one C atom filling a single Ti vacancy 3.1 Å beneath the Si/Ti-terminated (210) facet of TiSi, a > c > b, C off-site after relaxation; r2SCAN+rVV10 on rescaled rev-vdW-DF2 geometries (remark: the same calculation in rev-vdW-DF2 missed its lab check on pure metals); reaction energy for C substitution on the Ti site, consuming CH4(g) and producing 2 H2(g) and Ti(s): 5.67 eV; E_seg (vs. equivalent site 5.1 Å deep, negative when this site is preferred): -0.38 eV
amorphous Ru50Zr50 with one Ru atom replaced by V, mean of the per-site values; RPBE on r2SCAN geometries (remark: not checked against measurements; a learned potential made the glass); substitutional defect formation energy (bulk V and bulk Ru reservoirs): 0.83 eV
Au on W's site in amorphous Ni55W45, mean over sites; PBEsol on r2SCAN geometries (remark: not checked against measurements; a learned potential made the glass; only 1 site gave a value); substitutional defect formation energy (bulk Au and bulk W reservoirs): 0.67 eV
Pd_Ni in FM Ni(111) (site depth 2.0 Å); rev-vdW-DF2 (remark: this method missed its lab check on pure metals); substitution energy of Pd for Ni relative to solid Pd and ferromagnetic bulk Ni: 0.32 eV; E_seg (vs. equivalent site 4.0 Å deep, negative when this site is preferred): 0.06 eV
Ni in place of one N atom in the top plane of the N-terminated ε-TaN(10-11) surface; rev-vdW-DF2 (remark: this method missed its lab check on pure metals); substitution energy (Ni taken from ferromagnetic solid Ni, N returned to gaseous NH3 minus 3/2 H2): 2.22 eV; E_seg (vs. equivalent site 4.8 Å deep, negative when this site is preferred): -3.38 eV
Sc in place of one Si atom 5.0 Å below the Ni/Si-terminated NiSi(010) surface, axes b < a < c; r2SCAN+rVV10 on rescaled rev-vdW-DF2 geometries (remark: the same calculation in rev-vdW-DF2 missed its lab check on pure metals); substitution energy of Sc for Si relative to bulk Sc and bulk Si: 0.35 eV
one Hf atom filling a single Si vacancy 1.9 Å beneath the Co/Si-terminated (110) facet of CoSi2; rev-vdW-DF2 (remark: this method missed its lab check on pure metals); substitution energy of Hf for Si relative to bulk Hf and bulk Si: 0.15 eV; E_seg (vs. equivalent site 3.8 Å deep, negative when this site is preferred): -0.14 eV
substitutional S at the Zr site 4.3 Å below the Si-terminated ZrSi2(021) surface, cell axes ordered c < a < b, S displaced from the lattice site after relaxation; BEEF-vdW on rescaled rev-vdW-DF2 geometries (remark: the same calculation in rev-vdW-DF2 missed its lab check on pure metals); substitutional formation energy E_f (μ_S from gaseous H2S minus H2, μ_Zr from bulk solid Zr): 4.53 eV; E_seg (vs. equivalent site 4.6 Å deep, negative when this site is preferred): 0.34 eV
one substitutional palladium atom on the molybdenum sublattice 1.7 Å below the hexagonal MoSi2(10-11) surface terminated by silicon; rev-vdW-DF2 (remark: this method missed its lab check on pure metals); substitution energy of Pd for Mo relative to bulk Pd and bulk Mo: 0.59 eV; E_seg (vs. equivalent site 4.6 Å deep, negative when this site is preferred): -0.75 eV
Sc_Rh defect 1.8 Å below the Rh(100) surface; rev-vdW-DF2 (remark: this method missed its lab check on pure metals); substitution energy of Sc for Rh relative to bulk Sc and bulk Rh: -2.27 eV; E_seg (vs. equivalent site 3.7 Å deep, negative when this site is preferred): -0.34 eV
Ga in place of one Si atom 2.6 Å below the Si/Ti-terminated Ti5Si3(0001) surface; rev-vdW-DF2 (remark: this method missed its lab check on pure metals); substitutional incorporation energy (Ga source: gaseous GaH3 minus 3/2 H2, Si sink: crystalline Si): -0.68 eV; E_seg (vs. equivalent site 5.1 Å deep, negative when this site is preferred): -0.03 eV
H_Al defect 4.7 Å below the Al(111) surface, vacancy formation included, H at the side of the vacancy; BEEF-vdW on rescaled rev-vdW-DF2 geometries (remark: the same calculation in rev-vdW-DF2 missed its lab check on pure metals); energy to substitute H for Al, with H from ½ H2(g) and Al returned to Al(s): 1.19 eV
Pd-substituted Al3Ta(110) (Al-terminated, one Al → Pd, site depth 4.0 Å); BEEF-vdW on rescaled rev-vdW-DF2 geometries (remark: the same calculation in rev-vdW-DF2 missed its lab check on pure metals); substitution energy of Pd for Al relative to bulk Pd and bulk Al: 0.47 eV
Zn-for-Si substitution at one site 0.3 Å below the Si-terminated C49-TiSi2(021) surface, a shortest, c intermediate, b longest axis; RPBE on rescaled rev-vdW-DF2 geometries (remark: the same calculation in rev-vdW-DF2 missed its lab check on pure metals; the real surface would probably be partly covered by its own adatoms); substitution energy of Zn for Si relative to bulk Zn and bulk Si: 0.35 eV; E_seg (vs. equivalent site 5.1 Å deep, negative when this site is preferred): -0.19 eV
substitutional P at the Si site 5.4 Å below the Sc-terminated ScSi(010) surface, c shortest, b longest axis (c < a < b); BEEF-vdW on rescaled rev-vdW-DF2 geometries (remark: the same calculation in rev-vdW-DF2 missed its lab check on pure metals; run without spin, though it may be magnetic); substitutional incorporation energy (P source: gaseous PH3 minus 3/2 H2, Si sink: crystalline Si): -0.76 eV
Mo(111) with one top-layer Mo atom replaced by Ni; rev-vdW-DF2 (remark: this method missed its lab check on pure metals); formation energy of substitutional Ni with respect to elemental solid Mo and ferromagnetic bulk Ni: -0.39 eV; E_seg (vs. equivalent site 5.2 Å deep, negative when this site is preferred): -1.38 eV